Crystal	Space group	System	Theory	Result
RbSH	I4/m	-	r²SCAN+rVV10	density 2.97 g/cm³; energy above competing phases -159 meV/atom; cohesive energy 3.01 eV/atom
KDyS2	R-3m	-	r²SCAN+rVV10	bulk modulus 50 GPa
YPtAs	P63/mmc	(11-28) surface plane	r²SCAN+rVV10	surface energy 1.35 J/m2
Ca5ZnO6	C2/m	-	r²SCAN+rVV10	theoretical band gap 4.21 eV